Computed values

[r2SCAN] InMg₃Pd₃ [R-3m]: interband part of Im ε(ω) at a photon energy of 0.5 eV = 81, interband part of Im ε(ω) at a photon energy of 0.75 eV = 57, interband part of Im ε(ω) at a photon energy of 1 eV = 47, interband part of Im ε(ω) at a photon energy of 1.25 eV = 25, interband part of Im ε(ω) at a photon energy of 1.5 eV = 14, interband part of Im ε(ω) at a photon energy of 2 eV = 5.6
[r2SCAN] HfMo₂ [I4/mmm]: interband part of Im ε(ω) at a photon energy of 0.5 eV = 44, interband part of Im ε(ω) at a photon energy of 0.75 eV = 38, interband part of Im ε(ω) at a photon energy of 1 eV = 28, interband part of Im ε(ω) at a photon energy of 1.25 eV = 24, interband part of Im ε(ω) at a photon energy of 1.5 eV = 21, interband part of Im ε(ω) at a photon energy of 2 eV = 33
[r2SCAN] AgCaS₄Sn₂ [P2/m]: interband part of Im ε(ω) at a photon energy of 3 eV = 5.0, interband part of Im ε(ω) at a photon energy of 5 eV = 12
[r2SCAN] Cd₂Ga₂Sr [I4/mmm]: interband part of Im ε(ω) at a photon energy of 0.5 eV = 22, interband part of Im ε(ω) at a photon energy of 0.75 eV = 17, interband part of Im ε(ω) at a photon energy of 1 eV = 12, interband part of Im ε(ω) at a photon energy of 1.25 eV = 11, interband part of Im ε(ω) at a photon energy of 1.5 eV = 12, interband part of Im ε(ω) at a photon energy of 2 eV = 15
[r2SCAN] RuScZr [Cmcm]: interband part of Im ε(ω) at a photon energy of 3 eV = 16, interband part of Im ε(ω) at a photon energy of 5 eV = 12
[r2SCAN] Sr4Cu3In [Pmm2]: interband part of Im ε(ω) at a photon energy of 3 eV = 4.7, interband part of Im ε(ω) at a photon energy of 5 eV = 2.7
[r2SCAN] CuNi₂Sr [R-3m]: interband part of Im ε(ω) at a photon energy of 0.5 eV = 17, interband part of Im ε(ω) at a photon energy of 0.75 eV = 19, interband part of Im ε(ω) at a photon energy of 1 eV = 18, interband part of Im ε(ω) at a photon energy of 1.25 eV = 16, interband part of Im ε(ω) at a photon energy of 1.5 eV = 16, interband part of Im ε(ω) at a photon energy of 2 eV = 13
[r2SCAN] Sr2Rh3IrGe4 [P-4m2]: interband part of Im ε(ω) at a photon energy of 0.5 eV = 17, interband part of Im ε(ω) at a photon energy of 0.75 eV = 21, interband part of Im ε(ω) at a photon energy of 1 eV = 20, interband part of Im ε(ω) at a photon energy of 1.25 eV = 19, interband part of Im ε(ω) at a photon energy of 1.5 eV = 16, interband part of Im ε(ω) at a photon energy of 2 eV = 14
[r2SCAN] SrNiIn2 [Cmcm]: interband part of Im ε(ω) at a photon energy of 3 eV = 6.3, interband part of Im ε(ω) at a photon energy of 5 eV = 5.2
[r2SCAN] AlGaSc [Immm]: interband part of Im ε(ω) at a photon energy of 3 eV = 19, interband part of Im ε(ω) at a photon energy of 5 eV = 9.2
[r2SCAN] In₂Ni₂Zn [Immm]: interband part of Im ε(ω) at a photon energy of 3 eV = 19, interband part of Im ε(ω) at a photon energy of 5 eV = 7.4
[r2SCAN] MnPt₂Ta [P4/mmm]: interband part of Im ε(ω) at a photon energy of 3 eV = 22, interband part of Im ε(ω) at a photon energy of 5 eV = 9.5
[r2SCAN] AlCaGe [Pnma]: interband part of Im ε(ω) at a photon energy of 3 eV = 19, interband part of Im ε(ω) at a photon energy of 5 eV = 6.4
[r2SCAN] Al₄Cu₃NiY₂ [P-4m2]: interband part of Im ε(ω) at a photon energy of 0.5 eV = 75, interband part of Im ε(ω) at a photon energy of 0.75 eV = 39, interband part of Im ε(ω) at a photon energy of 1 eV = 28, interband part of Im ε(ω) at a photon energy of 1.25 eV = 18, interband part of Im ε(ω) at a photon energy of 1.5 eV = 17, interband part of Im ε(ω) at a photon energy of 2 eV = 7.8
[r2SCAN] CrNi₉Zr₂ [P4/mmm]: interband part of Im ε(ω) at a photon energy of 3 eV = 24, interband part of Im ε(ω) at a photon energy of 5 eV = 7.3
[r2SCAN] Cu₂Eu [Imma]: interband part of Im ε(ω) at a photon energy of 0.5 eV = 64, interband part of Im ε(ω) at a photon energy of 0.75 eV = 52, interband part of Im ε(ω) at a photon energy of 1 eV = 35, interband part of Im ε(ω) at a photon energy of 1.25 eV = 28, interband part of Im ε(ω) at a photon energy of 1.5 eV = 23, interband part of Im ε(ω) at a photon energy of 2 eV = 16
[r2SCAN] Ga₂Rh₇Sr₃ [R-3m]: interband part of Im ε(ω) at a photon energy of 0.5 eV = 74, interband part of Im ε(ω) at a photon energy of 0.75 eV = 58, interband part of Im ε(ω) at a photon energy of 1 eV = 66, interband part of Im ε(ω) at a photon energy of 1.25 eV = 49, interband part of Im ε(ω) at a photon energy of 1.5 eV = 34, interband part of Im ε(ω) at a photon energy of 2 eV = 21
[r2SCAN] Ge₂Ti₂Y [I4/mmm]: interband part of Im ε(ω) at a photon energy of 0.5 eV = 24, interband part of Im ε(ω) at a photon energy of 0.75 eV = 20, interband part of Im ε(ω) at a photon energy of 1 eV = 21, interband part of Im ε(ω) at a photon energy of 1.25 eV = 19, interband part of Im ε(ω) at a photon energy of 1.5 eV = 17, interband part of Im ε(ω) at a photon energy of 2 eV = 19
[r2SCAN] C₄PTi₆ [Cmcm]: interband part of Im ε(ω) at a photon energy of 3 eV = 17, interband part of Im ε(ω) at a photon energy of 5 eV = 11
[r2SCAN+rVV10] Tl3(SeO4)2 [R-3m]: interband part of Im ε(ω) at a photon energy of 0.5 eV = 0.00, interband part of Im ε(ω) at a photon energy of 0.75 eV = 0.00, interband part of Im ε(ω) at a photon energy of 1 eV = 0.00, interband part of Im ε(ω) at a photon energy of 1.25 eV = 0.00, interband part of Im ε(ω) at a photon energy of 1.5 eV = 0.16, interband part of Im ε(ω) at a photon energy of 2 eV = 0.35
[r2SCAN] YMg5Ni2 [Immm]: interband part of Im ε(ω) at a photon energy of 0.5 eV = 91, interband part of Im ε(ω) at a photon energy of 0.75 eV = 50, interband part of Im ε(ω) at a photon energy of 1 eV = 32, interband part of Im ε(ω) at a photon energy of 1.25 eV = 23, interband part of Im ε(ω) at a photon energy of 1.5 eV = 19, interband part of Im ε(ω) at a photon energy of 2 eV = 18
[r2SCAN] Ag₂YZn₅ [Immm]: interband part of Im ε(ω) at a photon energy of 0.5 eV = 90, interband part of Im ε(ω) at a photon energy of 0.75 eV = 64, interband part of Im ε(ω) at a photon energy of 1 eV = 52, interband part of Im ε(ω) at a photon energy of 1.25 eV = 32, interband part of Im ε(ω) at a photon energy of 1.5 eV = 23, interband part of Im ε(ω) at a photon energy of 2 eV = 15
[r2SCAN] MoTa₂Ti [P4/mmm]: interband part of Im ε(ω) at a photon energy of 3 eV = 19, interband part of Im ε(ω) at a photon energy of 5 eV = 15
[r2SCAN] Ir₂Y₅Zn [I4/mcm]: interband part of Im ε(ω) at a photon energy of 0.5 eV = 64, interband part of Im ε(ω) at a photon energy of 0.75 eV = 56, interband part of Im ε(ω) at a photon energy of 1 eV = 49, interband part of Im ε(ω) at a photon energy of 1.25 eV = 34, interband part of Im ε(ω) at a photon energy of 1.5 eV = 27, interband part of Im ε(ω) at a photon energy of 2 eV = 18
[r2SCAN] CoPdSb4 [P2/m]: interband part of Im ε(ω) at a photon energy of 3 eV = 21, interband part of Im ε(ω) at a photon energy of 5 eV = 6.7
[r2SCAN] CaYCu2 [P4/mmm]: interband part of Im ε(ω) at a photon energy of 0.5 eV = 40, interband part of Im ε(ω) at a photon energy of 0.75 eV = 51, interband part of Im ε(ω) at a photon energy of 1 eV = 19, interband part of Im ε(ω) at a photon energy of 1.25 eV = 9.6, interband part of Im ε(ω) at a photon energy of 1.5 eV = 8.2, interband part of Im ε(ω) at a photon energy of 2 eV = 6.3
[r2SCAN] Ni₄Si₂Zr₃ [P-62m]: interband part of Im ε(ω) at a photon energy of 3 eV = 17, interband part of Im ε(ω) at a photon energy of 5 eV = 8.5
[r2SCAN] AlPtYb [Pnma]: interband part of Im ε(ω) at a photon energy of 0.5 eV = 77, interband part of Im ε(ω) at a photon energy of 0.75 eV = 71, interband part of Im ε(ω) at a photon energy of 1 eV = 44, interband part of Im ε(ω) at a photon energy of 1.25 eV = 29, interband part of Im ε(ω) at a photon energy of 1.5 eV = 23, interband part of Im ε(ω) at a photon energy of 2 eV = 14
[r2SCAN] MoPt₅ [Cmmm]: interband part of Im ε(ω) at a photon energy of 0.5 eV = 118, interband part of Im ε(ω) at a photon energy of 0.75 eV = 75, interband part of Im ε(ω) at a photon energy of 1 eV = 57, interband part of Im ε(ω) at a photon energy of 1.25 eV = 57, interband part of Im ε(ω) at a photon energy of 1.5 eV = 56, interband part of Im ε(ω) at a photon energy of 2 eV = 41
[r2SCAN] Cu₈Y₃Zn [R3m]: interband part of Im ε(ω) at a photon energy of 0.5 eV = 105, interband part of Im ε(ω) at a photon energy of 0.75 eV = 62, interband part of Im ε(ω) at a photon energy of 1 eV = 43, interband part of Im ε(ω) at a photon energy of 1.25 eV = 31, interband part of Im ε(ω) at a photon energy of 1.5 eV = 22, interband part of Im ε(ω) at a photon energy of 2 eV = 15
[r2SCAN] CuSbZn [F-43m]: interband part of Im ε(ω) at a photon energy of 3 eV = 21, interband part of Im ε(ω) at a photon energy of 5 eV = 6.4
[r2SCAN] Ca3Au2Bi [P-3m1]: interband part of Im ε(ω) at a photon energy of 0.5 eV = 40, interband part of Im ε(ω) at a photon energy of 0.75 eV = 24, interband part of Im ε(ω) at a photon energy of 1 eV = 36, interband part of Im ε(ω) at a photon energy of 1.25 eV = 27, interband part of Im ε(ω) at a photon energy of 1.5 eV = 27, interband part of Im ε(ω) at a photon energy of 2 eV = 16